First-principles data

With r²SCAN, we obtain for the (21-34) surface of La3ScO6 (R-3) a valence band maximum below the vacuum level of 4.3 eV. Calculations on a Mg4RbP3(001) slab (P4/mmm, No. 123) with r2SCAN+rVV10 yield a valence band maximum below the vacuum level of 2.7 eV. With r²SCAN, we obtain for a wurtzite-stannite MgCu2SiSe4(010) slab a valence band maximum below the vacuum level of 5.1 eV. With r²SCAN, we obtain for the (100) surface of Li2BaGeTe4 (I-42m) a valence band maximum below the vacuum level of 5.7 eV.